DFT results

Formula; Space group; Case; Method; Density of electronic states g(E) within roughly 0.2 eV on either side of the Fermi level [states/eV per atom]
orthorhombic Nb3GaN; Cmcm, #63; (001) biaxial strain, ε = -0.8%; optPBE-vdW; 0.498